Calculated properties

HgZnSn2As4 (I-4) was studied in HSE06, where its calculated bandgap equals 0.1 eV.

Mg$_{15}$AgSi$_{8}$O$_{32}$ (C2/m, #12) was studied in r2SCAN0, where its calculated bandgap equals 2.9 eV.